DFT results

NbSnS2Se2 (P3m1), neutral S interstitial, 24-atom cell, from the pure elements | LDA (remark: doubtful: it includes the strain energy of another functional's geometry) | formation energy 0.52 eV